- PtRhNi in Cmcm: r²SCAN Fermi-level DOS projected onto Ni 3d orbitals (per eV per Ni atom) 1.21, Fermi-level DOS projected onto Rh 4d orbitals (per eV per Rh atom) 1.09, Fermi-level DOS projected onto Pt 5d orbitals (per eV per Pt atom) 0.67
- In3YLa5 in P63/mcm: r²SCAN Fermi-level DOS projected onto La 5d orbitals (per eV per La atom) 1.14, Fermi-level DOS projected onto La 4f orbitals (per eV per La atom) 0.12, Fermi-level DOS projected onto Y 4d orbitals (per eV per Y atom) 1.16, Fermi-level DOS projected onto In 5s orbitals (per eV per In atom) 0.025, Fermi-level DOS projected onto In 5p orbitals (per eV per In atom) 0.38
- BaScZn4 in P6/mmm: r²SCAN Fermi-level DOS projected onto Ba 5d orbitals (per eV per Ba atom) 0.66, Fermi-level DOS projected onto Sc 3d orbitals (per eV per Sc atom) 0.92, Fermi-level DOS projected onto Zn 3d orbitals (per eV per Zn atom) 0.005
- ZnAgLaGe2 in I-4m2: r²SCAN Fermi-level DOS projected onto La 5d orbitals (per eV per La atom) 0.93, Fermi-level DOS projected onto La 4f orbitals (per eV per La atom) 0.18, Fermi-level DOS projected onto Ag 4d orbitals (per eV per Ag atom) 0.098, Fermi-level DOS projected onto Zn 3d orbitals (per eV per Zn atom) 0.013, Fermi-level DOS projected onto Ge 4s orbitals (per eV per Ge atom) 0.099, Fermi-level DOS projected onto Ge 4p orbitals (per eV per Ge atom) 0.32